Relaxed structures from a DFT study of these cases:
- C on O's site with added F near the interface of amorphous SiO2 on amorphous InGaZnO4 (model 2)
- C on O's site near the interface of amorphous SiO2 on amorphous InGaZnO4 (model 2)

They can include metastable forms and reference structures, such as a clean host or a free molecule. Learned potentials proposed many of the starting structures, and made any amorphous part.

A periodic cell (CFGa20In20O149Si35Zn20, charge +5), relaxed in r2SCAN:
246
Lattice="11 0 0 0 11 0 0 0 26.7144" pbc="T T T"
O 4.804 2.96 0.031
O 7.008 1.205 0.116
In 0.084 8.912 0.076
O 1.401 6.895 0.239
O 3.649 9.111 0.186
O 7.334 3.704 0.531
Zn 10.732 3.376 0.619
O 6.606 6.711 0.716
O 9.653 10.408 0.749
O 6.814 9.301 0.891
Zn 5.863 10.958 1.032
Ga 2.607 10.509 1.185
Zn 2.932 7.705 1.321
O 9.993 7.784 1.475
Zn 2.473 2.549 1.732
Zn 0.082 6.205 1.743
O 3.929 6.196 1.801
O 4.231 0.03 1.946
O 1.523 9.122 1.872
O 1.073 4.172 2.034
O 9.129 5.299 2.014
Zn 10.549 0.564 2.06
O 9.857 2.42 2.112
O 1.533 0.882 2.209
In 8.553 9.101 2.158
In 8.023 3.415 2.561
In 5.766 6.578 2.626
O 3.515 3.274 3.124
In 2.797 5.242 3.248
O 6.705 2.01 3.316
O 9.165 10.756 3.346
O 7.603 7.584 3.411
O 1.105 6.702 3.458
O 3.54 8.619 3.56
O 6.502 10.178 3.577
In 0.129 3.321 3.712
O 6.874 5.048 3.673
Ga 8.651 5.974 3.699
Ga 1.627 8.518 3.682
Ga 4.632 10.134 3.667
Zn 4.912 2.317 3.997
Ga 7.59 0.593 4.082
Zn 1.981 0.709 4.14
O 9.289 4.028 4.346
O 3.876 0.614 4.516
O 4.511 6.219 4.477
O 0.928 9.977 4.696
O 0.492 1.693 4.909
Zn 6.925 8.704 5.048
O 1.801 4.587 5.11
Zn 10.139 10.904 5.11
Ga 5.892 5.199 5.337
O 9.597 6.458 5.344
O 8.651 1.172 5.498
Ga 3.897 7.742 5.483
O 2.003 7.88 5.648
O 5.03 9.222 5.607
O 4.897 3.649 5.735
In 0.68 6.276 5.841
O 8.507 9.475 5.906
O 6.646 6.896 6.056
In 8.985 3.068 6.241
Ga 3.076 3.68 6.161
O 6.149 1.049 6.353
O 7.408 4.463 6.479
In 4.307 0.194 6.572
O 2.717 1.906 6.569
Ga 8.233 6.122 6.575
Ga 1.234 9.564 6.554
Ga 0.857 1.767 6.902
O 10.874 3.403 7.01
O 0.044 0.083 7.089
Zn 7.758 0.285 7.141
O 4.092 6.737 7.116
Zn 6.171 2.776 7.296
O 2.82 9.936 7.341
Ga 9.22 8.79 7.408
O 0.034 8.445 7.487
Zn 5.768 7.34 7.849
O 2.845 4.21 7.927
O 8.079 2.188 8.012
O 8.733 7.087 8.05
O 1.106 6.181 8.074
Ga 2.99 6.068 8.385
Zn 0.786 4.23 8.5
O 8.551 10.099 8.566
O 4.391 0.69 8.728
O 1.276 1.976 8.823
Zn 3.244 2.362 8.809
O 5.629 8.935 8.874
O 6.508 5.857 8.973
O 5.473 3.093 9.073
Zn 10.377 10.869 9.08
Ga 0.75 7.88 9.212
In 3.686 9.763 9.242
O 9.235 4.521 9.562
Ga 8.256 6.065 9.555
O 2.723 7.801 9.556
Ga 8.538 2.799 9.666
O 0.807 9.727 9.809
Ga 5.473 4.692 9.92
O 3.784 5.52 10.077
In 7.248 9.151 10.14
O 9.827 1.519 10.252
In 5.34 1.392 10.519
Ga 0.575 2.184 10.489
O 10.719 7.1 10.52
O 1.024 4.053 10.588
O 3.542 2.673 10.867
O 7.959 7.22 10.954
O 7.374 2.248 11.059
Zn 10.656 5.287 11.195
Ga 3.568 7.222 11.207
O 9.063 9.709 11.194
O 3.656 10.866 11.228
O 6.401 10.691 11.332
Ga 2.751 4.308 11.413
O 5.95 4.757 11.712
O 5.285 7.903 11.678
In 1.553 10.173 11.693
In 8.383 0.532 11.857
O 1.106 1.225 11.883
O 9.248 4.411 12.205
In 9.692 8.041 12.204
O 2.711 5.994 12.321
O 2.843 8.579 12.328
In 6.606 6.519 12.532
Zn 6.695 3.267 12.686
In 4.736 9.717 12.669
In 2.976 1.652 12.82
F 10.894 6.456 13.041
O 5.31 1.947 13.117
O 2.719 3.643 13.206
O 0.389 9.134 13.275
C 9.208 4.023 13.414
Zn 1.581 7.419 13.382
O 8.252 7.173 13.615
O 8.607 0.222 13.8
O 2.228 10.888 13.769
O 8.095 3.75 13.957
O 10.351 3.883 14.049
In 3.427 5.223 14.259
O 5.303 6.221 14.269
O 5.316 10.64 14.362
Si 1.048 10.087 14.532
Si 5.356 1.218 14.616
O 3.807 1.737 15.128
O 2.22 6.693 15.106
O 9.225 8.923 15.143
Si 9.257 10.546 15.098
Si 8.363 7.575 15.214
O 10.847 10.935 15.164
O 6.6 1.776 15.501
O 1.207 2.757 15.474
Si 10.637 3.273 15.598
O 4.239 8.242 15.634
Si 5.409 7.123 15.666
O 6.848 7.806 15.741
O 1.707 9.15 15.663
O 9.384 2.3 15.842
Si 2.74 2.587 16.044
O 9.092 6.457 16.082
Si 2.688 7.944 16.077
O 3.539 4.075 16.162
O 8.412 0.033 16.388
Si 7.997 1.59 16.391
O 10.609 4.456 16.678
O 5.07 6.078 16.841
Si 9.505 5.479 17.312
Si 4.531 4.671 17.412
O 2.666 1.961 17.482
O 2.618 7.631 17.631
O 5.761 3.71 17.713
O 8.187 4.704 17.817
O 7.741 2.112 17.885
Si 7.227 3.548 18.417
O 0.477 0.852 18.525
O 10.17 6.305 18.499
O 3.611 4.819 18.693
Si 1.789 1.796 18.827
Si 2.579 7.927 19.232
O 1.287 3.228 19.362
O 2.939 9.468 19.505
O 9.795 9.772 19.491
Si 10.729 0.085 19.756
O 2.832 1.098 19.841
O 1.129 7.495 19.753
O 7.163 3.59 20.02
Si 10.816 6.592 19.956
O 3.654 7.033 20.027
Si 3.805 5.443 20.196
Si 2.534 10.658 20.523
O 9.802 1.155 20.575
O 0.129 5.178 20.694
O 0.94 10.605 20.734
Si 1.25 4.012 20.782
O 5.271 5.204 20.765
O 9.81 7.489 20.842
Si 9.307 9.014 20.877
O 2.675 4.724 21.093
O 7.719 9.037 21.224
Si 6.46 4.277 21.315
O 0.998 2.87 21.912
O 3.261 10.586 21.933
Si 9.337 0.614 22.037
O 7.504 5.19 22.124
O 9.839 10.031 22.085
O 7.727 0.512 22.241
O 5.804 3.14 22.264
O 5.655 9.759 22.548
Si 7.237 9.956 22.486
Si 4.364 10.546 23.074
O 10.015 1.568 23.157
Si 0.483 2.252 23.296
O 8.697 7.258 23.389
O 4.853 1.002 23.55
O 9.711 4.924 23.49
Si 8.264 5.688 23.453
Si 5.309 2.532 23.647
O 7.881 9.623 23.972
O 1.389 1.143 24.107
O 3.973 3.284 24.263
O 3.728 9.778 24.348
O 0.561 3.427 24.409
O 0.985 5.963 24.532
Si 8.884 8.441 24.463
Si 10.828 4.839 24.613
O 6.489 2.693 24.771
O 7.469 5.385 24.807
O 10.365 8.85 24.89
O 3.221 7.241 25.078
O 5.607 8.273 25.417
Si 4.021 8.612 25.396
Si 2.125 6.207 25.643
Si 1.205 1.166 25.715
Si 3.513 3.37 25.792
O 8.201 7.871 25.889
O 2.829 4.795 26.103
O 10.227 4.838 26.163
O 10.742 1.686 26.263
Zn 8.919 0.818 26.443
O 2.381 2.241 26.364
Si 6.399 2.688 26.379
O 1.52 10.72 26.377
Si 6.723 8.077 26.537
In 8.267 5.573 26.67

A periodic cell (CFGa20In20O149Si35Zn20, charge +5), relaxed in HSE06:
246
Lattice="11 0 0 0 11 0 0 0 26.7144" pbc="T T T"
O 4.801 2.957 0.014
O 6.995 1.197 0.095
In 0.074 8.923 0.062
O 1.405 6.887 0.213
O 3.64 9.104 0.159
O 7.327 3.689 0.527
Zn 10.731 3.377 0.613
O 6.621 6.701 0.72
O 9.649 10.409 0.738
O 6.824 9.284 0.885
Zn 5.85 10.93 0.993
Ga 2.604 10.502 1.179
Zn 2.924 7.695 1.292
O 10.007 7.804 1.467
Zn 2.474 2.556 1.739
Zn 0.091 6.224 1.739
O 3.936 6.217 1.83
O 1.533 9.114 1.864
O 4.233 10.999 1.938
Zn 10.546 0.569 2.045
O 1.07 4.153 2.046
O 9.127 5.303 2.008
O 9.842 2.421 2.103
In 8.56 9.096 2.147
O 1.54 0.88 2.202
In 8.022 3.421 2.557
In 5.778 6.571 2.626
O 3.534 3.296 3.111
O 6.721 2.022 3.325
In 2.81 5.247 3.26
O 9.164 10.745 3.335
O 1.132 6.704 3.441
O 7.611 7.584 3.401
O 3.536 8.638 3.591
O 6.501 10.185 3.592
In 0.106 3.308 3.694
O 6.881 5.056 3.67
Ga 8.653 5.973 3.693
Ga 1.636 8.519 3.681
Ga 4.634 10.142 3.675
Zn 4.918 2.33 4.001
Ga 7.603 0.594 4.062
Zn 1.976 0.699 4.134
O 9.284 4.014 4.334
O 3.878 0.622 4.518
O 4.529 6.235 4.483
O 0.929 9.97 4.702
O 0.497 1.705 4.894
O 1.829 4.611 5.123
Zn 6.932 8.711 5.051
Zn 10.123 10.874 5.12
Ga 5.904 5.21 5.337
O 9.617 6.432 5.337
O 8.642 1.167 5.494
Ga 3.896 7.754 5.485
O 5.034 9.229 5.62
O 4.906 3.669 5.741
O 1.994 7.878 5.652
In 0.697 6.27 5.848
O 8.532 9.462 5.911
O 6.662 6.894 6.057
In 8.984 3.061 6.231
Ga 3.09 3.695 6.172
O 6.135 1.055 6.396
O 7.429 4.467 6.469
In 4.299 0.206 6.573
O 2.715 1.925 6.57
Ga 8.249 6.122 6.566
Ga 1.238 9.564 6.562
Ga 0.855 1.78 6.883
O 10.866 3.407 6.989
O 0.058 0.093 7.086
O 4.08 6.763 7.127
Zn 7.758 0.299 7.151
Zn 6.177 2.788 7.319
O 2.825 9.945 7.347
Ga 9.224 8.787 7.424
O 0.039 8.463 7.515
Zn 5.768 7.337 7.85
O 2.864 4.223 7.935
O 8.093 2.203 8.015
O 8.731 7.081 8.046
O 1.11 6.183 8.071
Ga 2.989 6.081 8.396
Zn 0.811 4.218 8.482
O 8.551 10.094 8.571
O 4.379 0.697 8.736
O 1.258 2.022 8.816
Zn 3.231 2.362 8.822
O 5.633 8.927 8.893
O 6.494 5.853 8.972
O 5.484 3.098 9.101
Zn 10.379 10.88 9.08
Ga 0.746 7.891 9.232
In 3.707 9.76 9.235
O 9.203 4.527 9.596
Ga 8.232 6.072 9.556
O 2.716 7.813 9.572
Ga 8.537 2.796 9.68
O 0.78 9.728 9.841
Ga 5.464 4.7 9.938
O 3.778 5.529 10.091
In 7.245 9.166 10.145
O 9.831 1.526 10.263
In 5.329 1.394 10.516
Ga 0.57 2.197 10.493
O 10.706 7.105 10.526
O 1.025 4.058 10.599
O 3.548 2.68 10.886
O 7.939 7.233 10.949
O 7.373 2.229 11.067
Zn 10.635 5.282 11.184
Ga 3.551 7.232 11.225
O 9.022 9.714 11.221
O 3.651 10.838 11.207
O 6.384 10.7 11.326
Ga 2.742 4.315 11.426
O 5.981 4.776 11.716
O 5.262 7.907 11.708
In 1.56 10.182 11.698
In 8.352 0.527 11.884
O 1.137 1.232 11.862
O 9.273 4.372 12.226
In 9.681 8.049 12.196
O 2.712 5.997 12.336
O 2.829 8.587 12.343
In 6.593 6.542 12.541
Zn 6.695 3.271 12.687
In 4.719 9.726 12.661
In 2.969 1.672 12.835
F 10.876 6.478 13.044
O 5.301 1.954 13.135
O 2.731 3.655 13.22
O 0.382 9.153 13.273
C 9.222 3.992 13.428
Zn 1.567 7.428 13.399
O 8.238 7.197 13.614
O 8.62 0.217 13.815
O 2.211 10.912 13.767
O 8.11 3.718 13.958
O 10.353 3.861 14.073
In 3.421 5.233 14.274
O 5.295 6.22 14.283
O 5.292 10.645 14.349
Si 1.044 10.095 14.528
Si 5.344 1.216 14.624
O 3.802 1.74 15.141
O 2.228 6.702 15.115
Si 9.257 10.541 15.115
Si 8.357 7.575 15.218
O 9.218 8.92 15.164
O 10.845 10.925 15.184
O 6.594 1.755 15.51
O 1.206 2.756 15.505
Si 10.633 3.262 15.62
O 4.246 8.245 15.649
O 1.721 9.157 15.645
Si 5.406 7.12 15.677
O 6.846 7.796 15.752
O 9.383 2.289 15.864
Si 2.741 2.59 16.06
O 9.079 6.445 16.074
Si 2.694 7.955 16.08
O 3.536 4.077 16.172
O 8.41 0.028 16.401
Si 7.991 1.581 16.4
O 10.597 4.452 16.689
O 5.06 6.079 16.85
Si 9.497 5.481 17.312
Si 4.531 4.671 17.417
O 2.681 1.962 17.496
O 2.611 7.648 17.631
O 5.766 3.716 17.7
O 8.187 4.708 17.834
O 7.732 2.115 17.888
Si 7.222 3.551 18.416
O 0.497 0.848 18.526
O 10.169 6.317 18.486
O 3.627 4.811 18.706
Si 1.804 1.79 18.836
Si 2.582 7.926 19.231
O 1.3 3.217 19.374
O 2.946 9.462 19.513
O 9.811 9.771 19.473
Si 10.743 0.08 19.749
O 1.135 7.485 19.748
O 2.846 1.088 19.844
Si 10.818 6.591 19.941
O 7.142 3.595 20.016
O 3.657 7.032 20.02
Si 3.804 5.446 20.204
Si 2.542 10.652 20.523
O 9.81 1.148 20.558
O 0.125 5.174 20.671
O 0.95 10.604 20.73
Si 1.249 4.015 20.782
O 5.26 5.208 20.793
O 9.817 7.491 20.826
Si 9.314 9.013 20.852
O 2.665 4.736 21.095
O 7.728 9.036 21.191
Si 6.451 4.273 21.317
O 0.993 2.886 21.92
O 3.266 10.584 21.932
Si 9.343 0.606 22.015
O 7.5 5.179 22.122
O 9.841 10.027 22.061
O 7.737 0.503 22.219
O 5.804 3.128 22.259
O 5.668 9.757 22.513
Si 7.25 9.948 22.457
O 10.017 1.556 23.138
Si 4.382 10.536 23.057
Si 0.476 2.251 23.291
Si 8.257 5.682 23.446
O 8.693 7.247 23.378
O 4.872 0.987 23.544
O 9.702 4.92 23.488
Si 5.311 2.52 23.639
O 7.883 9.61 23.943
O 1.381 1.148 24.105
O 3.972 3.262 24.25
O 3.756 9.76 24.327
O 0.535 3.417 24.412
Si 8.878 8.429 24.449
O 0.981 5.945 24.518
Si 10.816 4.833 24.609
O 6.486 2.692 24.764
O 7.465 5.383 24.799
O 10.352 8.841 24.887
O 3.216 7.235 25.049
O 5.604 8.246 25.425
Si 4.023 8.597 25.378
Si 2.126 6.2 25.618
Si 1.205 1.174 25.712
Si 3.514 3.366 25.775
O 8.196 7.862 25.872
O 2.843 4.796 26.076
O 10.213 4.839 26.154
O 10.743 1.683 26.263
Zn 8.913 0.804 26.414
O 2.379 2.249 26.354
Si 6.392 2.679 26.369
O 1.519 10.729 26.374
Si 6.728 8.059 26.533
In 8.252 5.548 26.657

A periodic cell (Ga20In20O150Si35Zn20), relaxed in r2SCAN:
245
Lattice="11 0 0 0 11 0 0 0 26.7144" pbc="T T T"
In 0.073 8.948 0.046
O 7.017 1.317 0.123
In 8.375 5.728 0.077
O 3.605 9.05 0.127
Zn 9.018 1.001 0.164
O 1.436 6.898 0.158
O 7.302 3.847 0.517
Zn 10.73 3.318 0.615
O 6.644 6.833 0.708
O 6.854 9.421 0.848
O 9.765 10.398 0.897
Zn 5.932 0.108 1.121
Ga 2.599 10.458 1.138
O 9.824 7.601 1.173
Zn 2.942 7.654 1.34
O 9.533 2.217 1.727
Zn 2.417 2.502 1.724
O 3.968 6.097 1.716
Zn 0.088 6.191 1.693
O 1.448 9.085 1.792
O 4.249 10.974 1.886
O 0.995 4.031 1.996
O 1.619 0.803 2.099
O 9.14 5.238 2.093
In 8.571 9.037 2.141
Zn 10.604 0.608 2.376
In 7.968 3.342 2.548
In 5.718 6.595 2.619
O 3.624 3.245 2.948
O 6.671 1.851 3.235
In 2.861 5.174 3.221
O 1.232 6.638 3.224
O 3.58 8.523 3.255
O 7.523 7.549 3.375
O 9.111 10.607 3.44
O 6.786 4.979 3.638
Ga 1.704 8.422 3.637
Ga 4.596 10.026 3.598
O 6.452 10.076 3.621
Ga 8.533 5.908 3.739
Zn 4.883 2.208 3.936
In 0.177 3.513 3.897
Ga 7.539 0.479 4.136
Zn 1.964 0.678 4.152
O 0.232 1.51 4.27
O 9.191 3.846 4.347
O 3.869 0.51 4.469
O 4.434 6.124 4.514
O 1.016 9.87 4.63
O 1.841 4.398 5.01
Zn 6.84 8.564 5.098
Zn 10.171 10.946 5.116
Ga 5.823 5.042 5.324
O 9.325 6.422 5.337
O 8.578 1.089 5.534
O 4.894 9.073 5.546
O 2.018 7.731 5.577
O 4.827 3.464 5.666
Ga 3.88 7.534 5.689
In 0.539 6.149 5.974
O 8.316 9.399 6.04
Ga 2.997 3.429 6.114
O 6.496 6.736 6.114
In 8.975 2.957 6.317
O 6.073 0.908 6.387
O 2.494 1.655 6.379
In 4.231 0.052 6.549
O 7.301 4.289 6.483
Ga 1.22 9.418 6.501
Ga 8.099 5.979 6.677
O 0.049 10.927 6.909
Zn 7.713 0.124 7.154
O 10.882 3.09 7.168
Ga 0.864 1.516 7.307
Zn 6.134 2.64 7.338
O 4.067 6.624 7.316
Ga 9.201 8.674 7.439
O 2.78 9.789 7.374
O 0.031 8.296 7.478
O 2.891 3.943 7.871
O 8.013 1.994 8.046
O 8.599 7.03 8.081
Zn 5.814 7.12 8.056
O 1.143 6.03 8.292
Ga 2.957 5.725 8.426
O 4.35 0.596 8.742
Zn 0.149 4.392 8.711
O 8.513 9.953 8.65
Zn 3.268 2.316 8.926
O 5.597 8.827 8.909
O 1.413 1.586 9.064
O 5.442 3.024 9.127
O 6.681 5.723 9.145
O 9.234 4.327 9.17
Ga 0.692 7.718 9.263
In 3.668 9.651 9.278
Ga 8.512 2.679 9.664
O 2.656 7.803 9.733
Zn 10.068 10.51 9.704
Ga 8.602 6.026 9.779
Ga 5.504 4.642 9.99
O 0.689 9.534 9.971
O 3.736 5.388 10.106
O 10.361 6.854 10.214
In 7.195 9.064 10.209
O 9.803 1.46 10.377
In 5.319 1.273 10.535
Ga 0.568 2.089 10.6
O 0.914 3.951 10.774
O 3.511 2.587 10.923
O 7.313 2.167 11.048
O 7.872 7.25 11.035
Ga 3.437 7.249 11.347
O 9.077 9.689 11.293
O 3.643 10.755 11.289
Ga 2.742 4.267 11.423
O 6.38 10.605 11.419
O 8.913 4.727 11.611
O 5.69 4.775 11.821
O 5.171 7.871 11.79
In 1.554 10.092 11.786
In 8.293 0.492 11.992
O 1.104 1.135 12.021
Zn 10.789 4.955 12.208
In 9.742 7.813 12.17
O 2.495 5.969 12.313
Zn 6.535 3.251 12.616
In 6.583 6.513 12.592
O 2.772 8.536 12.579
In 2.995 1.662 12.847
In 4.668 9.682 12.84
O 8.34 5.106 12.961
O 5.296 1.822 13.068
O 2.948 3.668 13.24
Zn 1.075 7.407 13.382
O 0.464 9.419 13.504
O 7.937 3.966 13.665
O 8.038 7.639 13.679
O 8.755 0.271 13.889
O 0.007 4.278 13.93
O 2.466 0.02 14.01
In 3.325 5.391 14.228
O 5.272 6.301 14.388
O 5.46 10.657 14.464
Si 5.466 1.253 14.622
Si 1.192 10.29 14.691
O 2.102 6.853 15.09
Si 9.419 10.693 15.218
O 4.032 1.858 15.252
Si 10.847 3.57 15.329
Si 8.322 7.812 15.265
O 10.988 0.133 15.351
O 6.767 1.934 15.353
O 9.51 2.62 15.51
O 9.257 9.099 15.458
O 1.363 2.828 15.55
Si 5.407 7.232 15.745
O 4.21 8.326 15.671
O 6.834 7.92 15.937
O 1.757 9.34 15.88
O 9.11 6.589 15.964
Si 2.888 2.693 16.056
Si 2.651 8.039 16.09
Si 8.21 1.902 16.2
O 3.609 4.224 16.178
O 8.614 0.366 16.452
O 10.684 4.6 16.598
O 5.058 6.263 16.989
Si 9.619 5.662 17.186
Si 4.59 4.792 17.414
O 2.845 2.07 17.517
O 2.612 7.632 17.646
O 7.974 2.469 17.699
O 5.886 3.897 17.656
O 8.294 5.032 17.891
Si 7.36 3.8 18.347
O 10.375 6.508 18.336
O 0.59 0.909 18.459
O 3.703 4.802 18.738
Si 1.885 1.869 18.781
Si 2.647 7.97 19.227
O 1.344 3.284 19.326
O 9.864 9.828 19.375
O 3.035 9.511 19.503
Si 10.801 0.139 19.655
O 2.884 1.156 19.837
O 1.221 7.573 19.848
Si 10.882 6.679 19.856
O 7.223 3.738 19.963
O 3.737 7.071 20.003
Si 3.844 5.48 20.211
O 9.863 1.201 20.466
Si 2.584 10.71 20.495
O 0.125 5.233 20.568
Si 1.254 4.078 20.732
O 9.818 7.542 20.715
O 0.987 10.631 20.655
Si 9.339 9.073 20.751
O 5.277 5.232 20.857
O 2.657 4.821 21.083
O 7.745 9.104 21.064
Si 6.511 4.308 21.313
Si 9.375 0.663 21.927
O 0.994 2.938 21.854
O 3.276 10.668 21.924
O 9.867 10.078 21.963
O 7.758 0.562 22.076
O 5.887 3.1 22.202
O 7.506 5.21 22.186
Si 7.259 10.01 22.341
O 5.672 9.815 22.389
O 10.036 1.615 23.045
Si 4.412 10.575 23.038
Si 0.503 2.291 23.245
O 8.727 7.305 23.332
O 4.957 1.003 23.54
O 9.736 4.956 23.468
Si 8.303 5.739 23.495
Si 5.385 2.551 23.621
O 7.894 9.671 23.802
O 1.415 1.168 24.007
O 4.026 3.292 24.178
O 0.586 3.464 24.343
O 3.778 9.772 24.277
Si 8.884 8.52 24.394
O 0.989 5.99 24.466
Si 10.842 4.858 24.61
O 6.553 2.773 24.733
O 10.362 8.926 24.826
O 7.58 5.484 24.887
O 3.245 7.239 24.951
O 5.612 8.316 25.383
Si 4.02 8.607 25.353
Si 1.258 1.152 25.641
Si 2.146 6.228 25.57
Si 3.539 3.375 25.718
O 8.163 8.019 25.789
O 2.843 4.802 25.979
O 10.825 1.697 26.165
O 2.447 2.224 26.244
O 10.263 4.84 26.15
O 1.586 10.692 26.246
Si 6.443 2.79 26.357
Si 6.729 8.186 26.518
O 4.835 3.022 26.659
